clean Cu(111) surface, reaction Mn(iPr-amd)2 → Mn(iPr-amd)* + iPr-amd* (Mn(iPr-amd)2 = bis(N,N'-diisopropylacetamidinato)manganese), at a gas pressure of 10 Pa, in a 1.48 nm² simulation cell
functional: transition-state theory on optB88-vdW//r²SCAN+rVV10
remark: r2SCAN+rVV10 missed its lab check on sticking probabilities; from a constrained structure, not a true saddle; with estimated vibrations
log10 of the reverse rate constant in s⁻¹ at 250 °C: 10.0